DFT results

| Crystal | System | Method | Remark | Infrared intensity per cell for polarization perpendicular to the surface [km/mol] |
|---|---|---|---|---|
| α-cristobalite SiO2(101) surface with 4.9 single silanol groups per nm² | band of the C-H stretch of CH3 bonded to C (mixed with the antisymmetric C-H stretch of CH2 bonded to C and Zn; one mode per cell) at the reacting site after the step Hf-O-H* + ZnEt2 → Hf-O-ZnEt* + C2H6 (earlier: HfCl4 binds at O-H and loses Cl as HCl, then H2O replaces the grafted group's Cl with OH, releasing HCl (three times)), simulation cell of 1.6 nm² | r²SCAN+rVV10 | not checked against measurements; the product may have lower forms | 0.4 |